DFT results

Within phonons alone in r2SCAN, at 300 K, orthorhombic Sc$_{3}$S$_{4}$ [No. 65] (spin-orbit: if heavy) is found to have a ρ$_{ph}$(300 K) of 23.84 micro-ohm cm and a r2SCAN electron mean free path at 300 K, including any spin-orbit correction of 10.3 nm.